r2SCAN meta-GGA predicts that AlGa5Ti8 in #12 has a mean bond length at the Al site for 12-fold coordination of 2.753 angstrom and a mean bond length at the Ga site for 12-fold coordination of 2.751 angstrom. r2SCAN meta-GGA predicts that AlAu3Ga2Ti3Zn3 in #2 has a mean bond length at the Al site for 12-fold coordination of 2.802 angstrom.